First-principles data

decomposition of surface-bound HCOOH to surface-bound COOH and H on Mo(110) with 6.2 coadsorbed O atoms per nm², 1.12 nm² cell / optB88-vdW//rev-vdW-DF2 (remark: the same calculation in rev-vdW-DF2 missed its lab check on clean surfaces' barriers; the layer rearranges into a higher form than its reference, and a lower one may exist; the barrier may be too high, as the path starts above the reactants' lowest state) / activation energy from the adsorbed reactant: 0.44 eV
Al(CH3CH(CH2)CH3)Cl2* → AlCl2* + CH3CH(CH2)CH3* on the Al-terminated RuAl(100) surface / RPBE//rev-vdW-DF2 / activation energy from the adsorbed reactant: 1.11 eV / saddle-point energy with respect to the gaseous reactant: -0.09 eV
NH3(a) → NH2(a) + H(a) on the Pt(111) facet / RPBE//rev-vdW-DF2 / activation energy from the adsorbed reactant: 1.41 eV / saddle-point energy with respect to the gaseous reactant: 0.79 eV
Ti(CH3CH(CH3)O)3(ad) → Ti(CH3CH(CH3)O)2(ad) + CH3CH(CH3)O(ad) on Al3Ti(110) (Al-terminated) / RPBE//rev-vdW-DF2 / activation energy from the adsorbed reactant: 1.03 eV
Mo(NH3)Cl3* → Mo(NH2)Cl3* + H* on the Mo/N-terminated β-Mo2N(001) surface / rev-vdW-DF2 (remark: this method missed its lab check) / activation energy from the adsorbed reactant: 0.86 eV
the reaction Rh(acac)* → Rh(CH3C(O)CHC(CH2)O)* + H* on Rh(111), acac: acetylacetonate / rev-vdW-DF2 (remark: this method missed its lab check) / activation energy from the adsorbed reactant: 0.35 eV
the reaction CHCCHCCF2* → CCCHCCF2* + H* on Al-terminated θ-CuAl2(001) / RPBE//rev-vdW-DF2 / activation energy from the adsorbed reactant: 1.84 eV / saddle-point energy with respect to the gaseous reactant: -1.09 eV
CH2NH* → CHNH* + H* on N/Ti-terminated TiN(100) / rev-vdW-DF2 (remark: this method missed its lab check) / activation energy from the adsorbed reactant: 1.16 eV / saddle-point energy with respect to the gaseous reactant: 0.12 eV
dissociation of adsorbed SiH2N(CH3)2 into adsorbed SiHN(CH3)2 and adsorbed H on the Ru/Si-terminated (110) surface of CsCl-type RuSi / RPBE//rev-vdW-DF2 / activation energy from the adsorbed reactant: 0.51 eV
CH3OH* dissociation into CH3* and OH* on F-precovered Ir(111) (13.6 F/nm²), 1.03 nm² cell / rev-vdW-DF2 (remark: this method missed its lab check on clean surfaces' barriers; only an estimate, as no saddle converged) / activation energy from the adsorbed reactant: 1.31 eV / E_a,rev (from separately adsorbed products): 0.76 eV / change in apparent activation energy relative to the clean surface, both measured from the gas phase: -2.11 eV
surface reaction HCO_ads → CH_ads + O_ads on NiSi(010) terminated by both Ni and Si atoms (axis convention b < a < c) / optB88-vdW//rev-vdW-DF2 (remark: the same calculation in rev-vdW-DF2 missed its lab check) / activation energy from the adsorbed reactant: 0.98 eV
reaction Ni(tmeda)* → Ni(CH3N(CH3)CH2CHN(CH3)CH3)* + H* on Ni-terminated δ-Ni2Si(100) (axes b < a < c), tmeda: tetramethylethylenediamine / RPBE//rev-vdW-DF2 (remark: the barrier may be too low, as DFT didn't follow the whole path) / activation energy from the adsorbed reactant: 1.19 eV
cleavage of adsorbed SiH3F into adsorbed SiH2F and one H adatom on the Si-terminated (021) face of TiSi2 in the C49 structure (lattice constants ordered a < c < b) / RPBE//rev-vdW-DF2 (remark: the reactant is unbound in this method, so this means little) / activation energy from the adsorbed reactant: 0.26 eV
the reaction AlH2(CH3)* → AlH(CH3)* + H* on Al/Sc-terminated Al3Sc(111) / optB88-vdW//rev-vdW-DF2 (remark: the same calculation in rev-vdW-DF2 missed its lab check) / activation energy from the adsorbed reactant: 0.01 eV / saddle-point energy with respect to the gaseous reactant: -1.91 eV
decomposition of adsorbed CH3NH to adsorbed CH2NH and adsorbed H on silicon-terminated TiSi(210) (indexed with b < c < a) / RPBE//rev-vdW-DF2 / activation energy from the adsorbed reactant: 1.18 eV
reaction TaCp(CO)* → Ta(CO)* + (Cp)* on Si-terminated TaSi2(10-12) / rev-vdW-DF2 (remark: this method missed its lab check; the surface itself rearranges; the barrier may be too low, as DFT didn't follow the whole path; a much lower path may exist; DFT didn't follow the whole path) / activation energy from the adsorbed reactant: 3.52 eV